Simulation summary

| Crystal | Symmetry | Functional | Result |
|---|---|---|---|
| Ga2Rh3Sc2 | C2/m | DFT-r2SCAN | states at the Fermi level per eV per atom of its element (Sc 3d) 0.35; states at the Fermi level per eV per atom of its element (Rh 4d) 0.27; states at the Fermi level per eV per atom of its element (Ga 4s) 0.030; states at the Fermi level per eV per atom of its element (Ga 4p) 0.37 |
| MgAg4Bi | F-43m | DFT-r2SCAN | states at the Fermi level per eV per atom of its element (Ag 4d) 0.040; states at the Fermi level per eV per atom of its element (Bi 6s) 0.053; states at the Fermi level per eV per atom of its element (Bi 6p) 0.60 |
| ZnRh5Y2Ge2 | P4/mbm | DFT-r2SCAN | states at the Fermi level per eV per atom of its element (Y 4d) 0.15; states at the Fermi level per eV per atom of its element (Rh 4d) 0.18; states at the Fermi level per eV per atom of its element (Zn 3d) 0.004; states at the Fermi level per eV per atom of its element (Ge 4s) 0.024; states at the Fermi level per eV per atom of its element (Ge 4p) 0.11 |
| Ni2CoLa | R-3m | DFT-r2SCAN | states at the Fermi level per eV per atom of its element (La 5d) 0.66; states at the Fermi level per eV per atom of its element (La 4f) 0.045; states at the Fermi level per eV per atom of its element (Co 3d) 0.53; states at the Fermi level per eV per atom of its element (Ni 3d) 0.37 |
| La4NTeSe2 | Cmcm | r2SCAN+rVV10 | states at the Fermi level per eV per atom of its element (La 5d) 1.04; states at the Fermi level per eV per atom of its element (La 4f) 0.13; states at the Fermi level per eV per atom of its element (N 2p) 0.12; states at the Fermi level per eV per atom of its element (Te 5s) 0.012; states at the Fermi level per eV per atom of its element (Te 5p) 0.032; states at the Fermi level per eV per atom of its element (Se 4p) 0.069 |
| InCu3Sr2Ge4 | P-4m2 | DFT-r2SCAN | states at the Fermi level per eV per atom of its element (Sr 4d) 0.23; states at the Fermi level per eV per atom of its element (Cu 3d) 0.14; states at the Fermi level per eV per atom of its element (In 5s) 0.010; states at the Fermi level per eV per atom of its element (In 5p) 0.11; states at the Fermi level per eV per atom of its element (Ge 4s) 0.029; states at the Fermi level per eV per atom of its element (Ge 4p) 0.43 |
| CaAuInGa | C2/m | DFT-r2SCAN | states at the Fermi level per eV per atom of its element (Ca 3d) 0.29; states at the Fermi level per eV per atom of its element (Au 5d) 0.061; states at the Fermi level per eV per atom of its element (In 5s) 0.046; states at the Fermi level per eV per atom of its element (In 5p) 0.25; states at the Fermi level per eV per atom of its element (Ga 4s) 0.045; states at the Fermi level per eV per atom of its element (Ga 4p) 0.31 |
| Al3InY4 | P4/mmm | DFT-r2SCAN | states at the Fermi level per eV per atom of its element (Y 4d) 0.44; states at the Fermi level per eV per atom of its element (In 5s) 0.046; states at the Fermi level per eV per atom of its element (In 5p) 0.16; states at the Fermi level per eV per atom of its element (Al 3p) 0.12 |
| NiVGe | P21/m | DFT-r2SCAN | states at the Fermi level per eV per atom of its element (V 3d) 1.09; states at the Fermi level per eV per atom of its element (Ni 3d) 0.47; states at the Fermi level per eV per atom of its element (Ge 4s) 0.015; states at the Fermi level per eV per atom of its element (Ge 4p) 0.14 |
| Be2PtCo | Fm-3m | DFT-r2SCAN | states at the Fermi level per eV per atom of its element (Co 3d) 0.46; states at the Fermi level per eV per atom of its element (Pt 5d) 0.11 |
| Au5MgAs | P4/mmm | DFT-r2SCAN | states at the Fermi level per eV per atom of its element (Au 5d) 0.10; states at the Fermi level per eV per atom of its element (As 4s) 0.036; states at the Fermi level per eV per atom of its element (As 4p) 0.60 |
| AuZrHfC | R3m | DFT-r2SCAN | states at the Fermi level per eV per atom of its element (Hf 5d) 0.54; states at the Fermi level per eV per atom of its element (Zr 4d) 0.68; states at the Fermi level per eV per atom of its element (Au 5d) 0.063; states at the Fermi level per eV per atom of its element (C 2p) 0.097 |